Calculated properties

HISS predicts that Mg4PdZn2 (R-3m) has a theoretical band gap E_g of 0.00 eV. HSE06 gives rhombohedral Ga (R-3m) (ε_biax = -2.25% in the (0001) plane) a theoretical band gap E_g of 0.00 eV. In experiments on unstrained Ga (phase not stated), the band gap is 0 eV (a metal, no gap). HSE06 gives rhombohedral SrPdBr6 (R-3) (+1% uniaxial deformation along [1-100]) a theoretical band gap E_g of 1.86 eV. HSE06 predicts that orthorhombic CsNpAgS3 (Cmcm) (ε_biax = +3.6% in the (001) plane) (remark: doubtful) has a theoretical band gap E_g of 1.94 eV. r2SCAN gives tetragonal BaCu2O2 (I4_1/amd) (ε_biax = +3% in the (001) plane) a theoretical band gap E_g of 1.39 eV. PBEsol gives RbCrSnSe4 (P1) a theoretical band gap E_g of 0.00 eV. HSE06 predicts that triclinic Ag2CdZn3Ga2S8 (P1) has a theoretical band gap E_g of 2.67 eV. HSE06 predicts that tetragonal In4GeBi2Te (I-42m) (same cell size and shape as In4GeSb2Te) has a theoretical band gap E_g of 0.00 eV. HSEsol gives trigonal Nb2C (P-3m1) (ε_biax = +1% in the (11-20) plane) a theoretical band gap E_g of 0.00 eV. In the lab, unstrained NbC0.5 (alloy, orthorhombic) shows a band gap of 0 eV (a metal, no gap). HSE06 gives UPt2Sn (P63/mmc) (+1.6% biaxial strain in the (0001) plane) a theoretical band gap E_g of 0.00 eV. In the lab, unstrained UPt2Sn (ZrPt2Al type, P63/mmc) shows a band gap of 0 eV (a metal, no gap). r2SCAN gives monoclinic Au4Si2TeSe5 (Cm) (same cell size and shape as Ag4Si2TeSe5) a theoretical band gap E_g of 0.00 eV. HSE06 predicts that trigonal PbMn2F6 (P-31m) (remark: doubtful: two programs disagree under PBEsol) has a theoretical band gap E_g of 4.55 eV.